DFT results

crystal	space group	case	functional	remark	result
monoclinic ScV2O6	Cm, monoclinic	-	r²SCAN+U	the magnetic order is undecided	magnetic moment 0.11 μB per atom
TmBiO3	R3c	(10-10) surface	DFT-r2SCAN	-	surface energy 1.02 J/m²